formula  theory  remark  result
GaSb0.0625As0.9375/AlAs, coherently strained to (110)-oriented AlAs  HSE06+SOC  -  CBO (second layer relative to the first layer) 0.169 eV; VBO (first layer relative to the second layer) 0.696 eV; calculated Eg(first layer) 1.128 eV; calculated Eg(second layer) 1.992 eV
Ti3AlN(111)/SnNb2O6(100) interface  r²SCAN+rVV10  this method failed a lab check: work of separation  work of separation W_sep 1.90 J m-2
InNbO4(110)/Se(10-10) interface  r²SCAN+rVV10  -  work of separation W_sep 0.41 J m-2; minimum interfacial distance 2.79 Å; interfacial dipole shift 0.60 eV
CaNb2O6(100) covered by ZrRu(110)  r²SCAN+rVV10 with HSE06 band edges  this method failed a lab check: a barrier's change between two metals on one substrate  electron injection barrier 1.17 eV; hole injection barrier 4.11 eV